Calculations on a Cl atom (in Cl3OW; bonded to W, and to Co of the surface) of reacted WOCl4 (split into Cl3OW (on Co) and Cl (on Co)) on clean (0001) surface of cobalt (coverage 1.19 × 10¹⁴ cm⁻²) with RPBE ΔSCF on r²SCAN+rVV10 geometries (remark: its lab check passed, but had no case like this; other products may be lower) yield an E_B(Cl 2p3/2) (E_F = 0, calibrated to one experimental line) of 198.87 eV. Calculations on a Cl atom (bonded to 4 Cu of the surface) of reacted HCl (split into Cl (on Cu) and H (on Cu)) on bare Cu(100) (coverage 0.99 per nm²) with PBEsol ΔSCF on r²SCAN+rVV10 geometries (remark: other products may be lower) yield an E_B(Cl 2p3/2) (E_F = 0, calibrated to one experimental line) of 198.74 eV. Calculations on a Cl atom (bonded to Si, and to Hf of the surface) of intact adsorbed SiMe3Cl on pristine (001) facet of m-HfO2 (coverage 0.95 × 10¹⁴ cm⁻²) with r²SCAN ΔSCF on r²SCAN+rVV10 geometries (remark: its lab check passed, but had no case like this; the surface is metastable, as it has a lower form; at best metastable, as a reacted form is lower; a bond of the surface opens) yield a Cl 2p3/2 core ionization energy (relative to the vacuum level of the surface with no adsorbate, calibrated using one experimental peak) of 206.33 eV. With r²SCAN ΔSCF on r²SCAN+rVV10 geometries, we obtain for a Cl atom (bonded to B; accepting an H bond from O; one of 3 alike) of intact adsorbed BCl3 on α-quartz SiO2(10-10) with 7.6 vicinal ≡Si-OH per nm² (coverage 0.76 × 10¹⁴ cm⁻²) (remark: its lab check passed, but had no case like this) a Cl 2p3/2 core ionization energy (relative to the vacuum level of the surface with no adsorbate, calibrated using one experimental peak) of 205.00 eV. Calculations on a Cl atom (bonded to Al of the surface) of reacted ZrCl4 (split into Cl3Zr (on Al and O) and Cl (on Al)) on clean a-Al2O3 slab (coverage 0.90 × 10¹⁴ cm⁻²) with r²SCAN ΔSCF on r²SCAN+rVV10 geometries (remark: its lab check passed, but had no case like this; one small patch, and a learned potential made the glass; other products may be lower) yield a Cl 2p3/2 core ionization energy (relative to the vacuum level of the surface with no adsorbate, calibrated using one experimental peak) of 204.24 eV. Calculations on a Cl atom (bonded to O of the surface) of reacted Cl2 (split into Cl (on O) and Cl (on In)) on bare (111) surface of cubic bixbyite In2O3 (coverage 0.56 × 10¹⁴ cm⁻²) with PBEsol ΔSCF on r²SCAN+rVV10 geometries (remark: its lab check passed, but had no case like this; other products may be lower; less sure, as electrons probably drifted into a level that the hole pulls down) yield a Cl 2p3/2 core ionization energy (relative to the vacuum level of the surface with no adsorbate, calibrated using one experimental peak) of 205.36 eV. Calculations on a Cl atom (bonded to Si, and to Zr of the surface; Cl-Si 2.15 Å, Cl-surface Zr 2.81 Å) of intact adsorbed SiHCl3 on bare monoclinic ZrO2(-111) (coverage 0.75 per nm²) with PBEsol ΔSCF on r²SCAN+rVV10 geometries (remark: its lab check passed, but had no case like this; at best metastable, as a reacted form is lower) yield a Cl 2p3/2 core ionization energy (relative to the vacuum level of the surface with no adsorbate, calibrated using one experimental peak) of 204.94 eV. Calculations on a Cl atom (in Cl4W; bonded to W) of the adsorbed product of the step WCl5 → WCl4* + Cl* on clean (111) surface of rhodium (coverage 1.01 × 10¹⁴ cm⁻²) with RPBE ΔSCF on r²SCAN+rVV10 geometries (remark: its lab check passed, but had no case like this; the product may have lower forms) yield an E_B(Cl 2p3/2) (E_F = 0, calibrated to one experimental line) of 198.28 eV. With r²SCAN ΔSCF on r²SCAN+rVV10 geometries, we obtain for a Cl atom (bonded to Si; accepting an H bond from O) of intact adsorbed SiH2Cl2 on hydroxylated (0001) surface of wurtzite ZnO with 5.6 bridging OH groups per nm² (coverage 0.92 × 10¹⁴ cm⁻²) (remark: its lab check passed, but had no case like this; the slab has an unscreened polarization field; the slab's own field lowers the top's lines by roughly 0.2 eV against the substrate's; at best metastable, as a reacted form is lower; a bond of the surface opens) a Cl 2p3/2 core ionization energy (relative to the vacuum level of the surface with no adsorbate, calibrated using one experimental peak) of 201.50 eV. With PBEsol ΔSCF on r²SCAN+rVV10 geometries, we obtain for a Cl atom (bonded to Ti of the surface; one of 2 alike) of intact adsorbed SOCl2 on bare (100) face of TiN (coverage 0.86 × 10¹⁴ cm⁻²) (remark: its lab check passed, but had no case like this; partly dissociated, with a bond stretched by over 18%; at best metastable, as a reacted form is lower) an E_B(Cl 2p3/2) (E_F = 0, calibrated to one experimental line) of 198.28 eV.